Computed values

Sn3InAu4 (P2/c) by DFT-r2SCAN -> zz component of the In electric-field-gradient tensor in its principal axis system 2.15 ×10²¹ V/m², η of the EFG at In 0.77, magnitude of the In quadrupole coupling constant 40.1 MHz, max. NQR freq. (In) 6.35 MHz
Na3Ba2NpS6 (C2/m) by r2SCAN+rVV10 -> minimum neptunium–sulfur bond distance d_min 2.60 Å, minimum sodium–sulfur bond distance d_min 2.85 Å, minimum barium–sulfur bond distance d_min 3.09 Å
Zn3Ni12Cr (P4/mmm) by DFT-r2SCAN -> bulk elastic modulus 193 GPa
Y3IrSn2 (Pnma) by DFT-r2SCAN -> magnetic moment per atom 0.03 Bohr magnetons per atom
FePCl8 (Pbcm) by DFT-HSE06 -> largest absolute integrated magnetization in any Fe atomic sphere 3.93 μ_B, largest absolute integrated magnetization in any Cl atomic sphere 0.16 μ_B
TaCo2LaBa2O8 (P2/m) by r2SCAN+U -> band gap pressure coefficient -23.7 meV/GPa, calculated slope of Eg versus the natural logarithm of volume 3.34 eV, calculated derivative of the smallest direct gap with respect to ln V 3.06 eV, volume scaling exponent of the magnetic moment 0.18, bulk modulus B 141 GPa
Pt3Ce (Pm-3m) by DFT-r2SCAN -> CIE 1976 lightness 80, CIE a* -4, CIELAB yellow-blue coordinate b* -3, C* value in CIELAB color space 5
VCa2NaF8 (Cmmm) by r2SCAN+U -> magnetic moment per atom 0.17 Bohr magnetons per atom